*CH3CHO → *CH3CO + *H over Mo(110) was studied in harmonic transition-state theory on rev-vdW-DF2 (remark: this method missed its lab check on barriers), where its lg(k_fwd/s⁻¹) at 200 °C equals 11.2, its lg(k_fwd/s⁻¹) at 300 °C equals 11.6, its lg(k_fwd/s⁻¹) at 400 °C equals 11.9, its log10 of the reverse reaction rate per site in s⁻¹ at unit coverages and 300 °C equals 5.5 and its log10 of the probability of reaction per surface impingement from the gas at 300 °C equals 0.0.
*CH2CHCH2 → *CH2CHCH + *H over Ru(0001) was studied in harmonic transition-state theory on r²SCAN+rVV10//rev-vdW-DF2 (remark: the same calculation in rev-vdW-DF2 missed its lab check on barriers), where its lg(k_fwd/s⁻¹) at 200 °C equals 11.1, its lg(k_fwd/s⁻¹) at 300 °C equals 11.4, its lg(k_fwd/s⁻¹) at 400 °C equals 11.7 and its log10 of the reverse reaction rate per site in s⁻¹ at unit coverages and 300 °C equals 7.3.
Within harmonic transition-state theory on optB88-vdW//rev-vdW-DF2, the reaction cyclo[CH(CH3)CH2CH2CH2CH2]* → cyclo[C(CH3)CH2CH2CH2CH2]* + H* on Rh(111) (remark: the same calculation in rev-vdW-DF2 missed its lab check on barriers) is found to have a lg(k_fwd/s⁻¹) at 200 °C of 4.1, a lg(k_fwd/s⁻¹) at 300 °C of 5.5, a lg(k_fwd/s⁻¹) at 400 °C of 6.5, a log10 of the reverse reaction rate per site in s⁻¹ at unit coverages and 300 °C of 7.1 and a log10 of the probability of reaction per surface impingement from the gas at 300 °C of -3.3.
Within harmonic transition-state theory on r²SCAN+rVV10//rev-vdW-DF2, the reaction Ir(EtCp)(cod)* → Ir(cyclo[C(CHCH3)CHCHCHCH])(cod)* + H* on Ir(111) (cod: 1,5-cyclooctadiene) (remark: the same calculation in rev-vdW-DF2 missed its lab check on barriers) is found to have a lg(k_fwd/s⁻¹) at 200 °C of 10.0, a lg(k_fwd/s⁻¹) at 300 °C of 10.4, a lg(k_fwd/s⁻¹) at 400 °C of 10.7, a log10 of the reverse reaction rate per site in s⁻¹ at unit coverages and 300 °C of -18.4 and a log10 of the probability of reaction per surface impingement from the gas at 300 °C of 0.0.
*CH3CH → *CH3C + *H over Co(0001) was studied in harmonic transition-state theory on optB88-vdW//rev-vdW-DF2 (remark: the same calculation in rev-vdW-DF2 missed its lab check on barriers), where its lg(k_fwd/s⁻¹) at 200 °C equals 12.6, its lg(k_fwd/s⁻¹) at 300 °C equals 12.7, its lg(k_fwd/s⁻¹) at 400 °C equals 12.8 and its log10 of the reverse reaction rate per site in s⁻¹ at unit coverages and 300 °C equals 6.8.
Within harmonic transition-state theory on rev-vdW-DF2, the reaction HCl* → Cl* + H* on Si-terminated C54-TiSi2(111) (remark: this method missed its lab check on barriers) is found to have a lg(k_fwd/s⁻¹) at 200 °C of 11.1, a lg(k_fwd/s⁻¹) at 300 °C of 11.2, a lg(k_fwd/s⁻¹) at 400 °C of 11.2, a log10 of the reverse reaction rate per site in s⁻¹ at unit coverages and 300 °C of 3.4 and a log10 of the probability of reaction per surface impingement from the gas at 300 °C of -1.0.
the splitting of surface-bound MoO2(NH3)Br2 into surface-bound MoO2(NH3)Br and one bromine adatom on the (001) face of beta-Mo2N terminated by molybdenum and nitrogen was studied in harmonic transition-state theory on r²SCAN+rVV10//rev-vdW-DF2 (remark: the same calculation in rev-vdW-DF2 missed its lab check on barriers; further bonds break past the saddle), where its lg(k_fwd/s⁻¹) at 200 °C equals 8.3, its lg(k_fwd/s⁻¹) at 300 °C equals 9.2, its lg(k_fwd/s⁻¹) at 400 °C equals 9.8 and its log10 of the reverse reaction rate per site in s⁻¹ at unit coverages and 300 °C equals 9.2.
the step in which adsorbed CH3C(N)NCHO and adsorbed O react to give adsorbed CH3C(N)NCO and adsorbed OH on Cu(111) was studied in harmonic transition-state theory on optB88-vdW//rev-vdW-DF2 (remark: the same calculation in rev-vdW-DF2 missed its lab check on barriers), where its lg(k_f/s⁻¹) at 200 °C, site-normalised, unit coverages equals -0.2, its lg(k_f/s⁻¹) at 300 °C, site-normalised, unit coverages equals 2.1, its lg(k_f/s⁻¹) at 400 °C, site-normalised, unit coverages equals 3.8 and its log10 of the reverse reaction rate per site in s⁻¹ at unit coverages and 300 °C equals -0.4.
Within harmonic transition-state theory on RPBE//rev-vdW-DF2, the reaction (EtCp)* → cyclo[C(CHCH3)CHCHCHCH]* + H* on Si-terminated NiSi2(111) is found to have a lg(k_fwd/s⁻¹) at 200 °C of 3.2, a lg(k_fwd/s⁻¹) at 300 °C of 4.7, a lg(k_fwd/s⁻¹) at 400 °C of 5.8 and a log10 of the reverse reaction rate per site in s⁻¹ at unit coverages and 300 °C of 4.1.